Simulation summary

single adatom of Mo on Cu(111) with one quarter of its top-layer sites taken by Au
functional: transition-state theory on r²SCAN+rVV10
remark: not checked against measurements; a lower route may have been missed; the added element's arrangement is assumed; the prefactor is assumed, and may be tenfold off
exchange rate per path with a surface atom at 25 °C: 1.7e-06 s⁻¹
exchange rate per path with a surface atom at 100 °C: 0.0071 s⁻¹
exchange rate per path with a surface atom at 250 °C: 95 s⁻¹
exchange rate per path with a surface atom at 400 °C: 18000 s⁻¹